First-principles data

- (110)-oriented CdPd3O4 surface (Pm-3n, #223), top layer Pd, then CdO2: DFT-r2SCAN E_vac − EF 4.26 eV
- Sr2Pt3In4 (P-62m), (21-30) surface, ending in In over In (out of PtIn2), Pt, Pt (out of PtIn), In, SrIn (out of SrPtIn), SrPt (out of SrPtIn), In, Pt (out of Sr2Pt) and Sr: DFT-r2SCAN E_vac − EF 3.34 eV
- (110)-oriented Sc4S3 surface (Cmmm, #65), top layer S, then 2 Sc: DFT-r2SCAN E_vac − EF 4.73 eV
- (110)-oriented Ni2TiSn surface (Fm-3m, #225), top layer Ni2TiSn, then Ni2TiSn: DFT-r2SCAN E_vac − EF 4.43 eV
- (110)-oriented CaCr2Al20 surface (Fd-3m, #227), top layer 2 Al, then 2 Al (out of 5 Al) and CaCrAl5: DFT-r2SCAN E_vac − EF 4.10 eV
- (011)-oriented weberite-type Ag2Te2O7 surface, top layer 3 O, then O: DFT-r2SCAN E_vac − EF 6.96 eV
- (011)-oriented ScTi4N5 surface (Immm, #71), top layer Sc, then N: DFT-r2SCAN E_vac − EF 2.89 eV
- Nb2SnC MAX phase (P63/mmc), (10-11) surface, ending in Sn over Nb and C: DFT-r2SCAN E_vac − EF 3.80 eV